We ran r2SCAN on interstitial H in amorphous In-Ga-Zn oxide (In:Ga:Zn = 10:1:1) (charge -1, as a hydroxyl whose O is bonded to In at 2.17 Å, In at 2.20 Å, In at 2.31 Å, with the next O 2.51 Å from H) (remark: a learned potential made the glass; this method's wavenumbers just missed their lab check) and found that its harmonic ν(O-H) is 3645 1/cm, its r(O–H) is 0.971 Å and its H Bader charge is 0.57 e.

We ran LAK on r2SCAN geometries on a Zn atom (bonded to 4 O; 3.28 Å from the defect) at interstitial H (charge +1; as a hydroxyl; nearest metals Ga at 2.3 Å, Ga at 2.6 Å, In at 2.8 Å, In at 3.1 Å and In at 3.1 Å) in a-InGaZnO4 obtained at a quenching rate of 3 K ps⁻¹ (remark: such values missed their lab check; a learned potential made the glass) and found that its ⁶⁷Zn quadrupole coupling constant (C_Q) is 30.2 MHz.

We ran r2SCAN+rVV10 on the reaction F(g) → F(surface) on initially unpassivated iridium (111) surface with fluorine adsorbed to an areal density of 23.6 atoms/nm² (0.76 nm^2 surface supercell) (remark: this method missed its lab check; a rebuilt layer, which a real surface needn't reach) and found that its coverage-averaged reaction energy, 0 → this coverage is -3.17 eV.

When a Rh interstitial defect (Rh_i) in 4H-CSi (space group No. 186) (spin magnetic moments of 0 and 1 μB in charge states +3 and +2, respectively) is calculated with DD-r2SCAN (remark: such values missed their lab check), the E_em^vert (e⁻ capture, initial q = +3) is 2.39 eV, the vertical photoionisation energy for electron release from charge state +2 is 3.24 eV, the vertical optical emission energy, defect to valence band, charge +2 before capture is 0.26 eV and the vertical optical transition energy for hole ionization at q = +3 is 1.12 eV.

We ran RPBE-D3//r2SCAN+rVV10 on Si(nPr)Cl3 adsorbed on amorphous HfO2 with 6.7 OH per nm² (coverage 0.84 per nm², intact) (remark: not checked against measurements; one small patch, and a learned potential made the glass; at best metastable, as a reacted form is lower in r2SCAN+rVV10) and found that its adsorption energy E_ads (negative = exothermic) is -0.96 eV.

We ran r2SCAN on amorphous indium gallium zinc oxide (In:Ga:Zn = 2:1:2 in atomic ratio) with interstitial hydrogen (O–(3 In, 1 Ga) sites, mean value) (remark: a learned potential made the glass; not checked against measurements) and found that its relative energy with respect to the average oxygen site, charge +1 is 0.06 eV.

We ran rev-vdW-DF2 on GaEt3 adsorbed on bare C54-TiSi2(001) (coverage 0.64 per nm², reacted: split into GaC4H10 (on Si and Ti) and C2H5 (on Si and Ti), 1 Ga-C bond opened) (remark: not checked against measurements; the thin slab distorts; the surface is metastable, as it has a lower form; other products may be lower) and found that its energy of reactive adsorption from the gas phase, negative for exothermic adsorption is -2.46 eV.

When the gas-phase dissociative electron attachment e⁻ + Hf(MeCp)2Me(OMe) → Hf(MeCp)2Me⁻ + OCH3 is calculated with ωB97M-V//ωB97X-D3(BJ) (remark: not checked against measurements), the thermodynamic threshold (T = 0 K) is 4.49 eV.

We ran r2SCAN on Zn/Ti co-doped rocksalt AlN with 8.33% Zn and 8.33% Ti on the cation sites (fully relaxed Al40Zn4Ti4N48 supercell, one special quasi-random structure) (remark: the same calculation in r2SCAN+rVV10 missed its lab check) and found that its total energy relative to the wurtzite structure is 312.5 meV per formula unit.

We ran rev-vdW-DF2 on the band of the Si-N stretch of NH2 bonded to Si (mixed with the motion of the slab's own bonds; 3 modes per cell) at the reacting site before the step N-H* + Hf(NEtMe)4 → N-Hf(NEtMe)3* + HNEtMe on β-Si3N4(0001) with 6.0 NH2 and 6.0 NH per nm² (1.5 nm² cell) and found that its avg. bond length (stretching bonds) is 1.741 Å.

We ran r2SCAN+rVV10 on one Xe atom in a-SiCN:H with 39 at.% H (modeled as Si36N22C28H54) (migration saddle point at a single cell's bottleneck, within a ring of 13 Si, 10 C and 3 N, nearest atom of the unperturbed glass 1.63 Å from the center, Xe–H the shortest contact at 2.60 Å) (remark: the glass is a bond-switching model) and found that its net Bader charge of the xenon atom is 0.04 e, its maximum displacement magnitude among the glass matrix atoms is 1.55 Å and its E_strain (glass) is 0.78 eV.

We ran DD-RSH-CAM on a F interstitial defect (F_i) in tetragonal O2Zr (remark: a lower state may be missing; this method missed its lab check) and found that its ε(3+/+) − E_v is 2.25 eV, its E_c − ε(3+/+) is 4.41 eV, its ε(+/-) − E_v is 2.81 eV and its E_c − ε(+/-) is 3.85 eV.